DFT results

1. Al2CoPt2 [Imm2]: r2SCAN density of states within about 0.2 eV of the Fermi level 0.564 states/eV per atom
2. CoFe6Si [P4/mmm], biaxial ε_∥ = +1.5%, (110) plane: PBEsol volume 10.9 Å³/atom